Calculated properties

At the transition-state theory on r2SCAN+rVV10 level, a single Au atom adsorbed on Cu(110) (remark: this method missed its lab check on barriers; the prefactor is assumed, and may be tenfold off) shows an exchange rate per path with a surface atom at 25 °C of 1.3e+06 s⁻¹, an exchange rate per path with a surface atom at 100 °C of 2.1e+07 s⁻¹, an exchange rate per path with a surface atom at 250 °C of 5.2e+08 s⁻¹ and an exchange rate per path with a surface atom at 400 °C of 3.1e+09 s⁻¹.